Simulation summary

- WMnFeAl (F-43m): r2SCAN meta-GGA calculated Eg 0.0 eV
- Cs3PbLa4Ta5O21 (P1): HSE06 hybrid DFT calculated Eg 4.6 eV
- GaSbO4 (P2_12_12): r2SCAN meta-GGA calculated Eg 2.2 eV
- Ba2AgScO4 (P4/mmm): HSE06 hybrid DFT calculated Eg 3.2 eV
- LaIr2Ga3 (Cmcm): HSE06 hybrid DFT calculated Eg 0.0 eV
- Sr3GeO (Pnma): HSE06 hybrid DFT calculated Eg 0.7 eV
- BiZn3O3F5 (P2_1/m): DD-r²SCANH with spin-orbit coupling calculated Eg 3.0 eV
- TaBO4 (I4_1/a): DD-RSH-CAM with spin-orbit coupling calculated Eg 5.5 eV